DFT results

Calculations on the recoil ejection of TiF from the surface of initially bare TiN(100), then modified (added F: 1.4 per nm²) (kick along the outward normal to the group TiF as a whole, which has 5 Ti-N bonds to the surface and whose Ti lies 1.83 Å below the highest atom, 0.71 nm² cell at 0 K, one trajectory after a recoil of 8.762 eV) with r2SCAN molecular dynamics yield a force pulling the TiF back (at 10.25 fs) of 2.79 eV/Å, a force pulling the TiF back (at 22 fs) of 4.43 eV/Å, a force pulling the TiF back (at 35.47 fs) of 4.02 eV/Å, a force pulling the TiF back (at 51.57 fs) of 2.67 eV/Å, a force pulling the TiF back (at 74.03 fs) of 1.31 eV/Å and a force pulling the TiF back (at 104.9 fs) of 0.80 eV/Å.